First-principles data

At the PBE level, Cd4S3Se (P-43m) (-2% uniaxial strain along [110]) shows a cell volume per atom of 26.8 Å³ per atom.